Simulation summary

Compound & Symmetry & Case & Method & Adsorption energy of whole N2 in RPBE [eV] \\
\hline
(111)-oriented YNi4Zn surface & F-43m, cubic & - & RPBE & -0.29 \\
La2GeSi3 & Imm2 & (112) surface & RPBE & -0.11 \\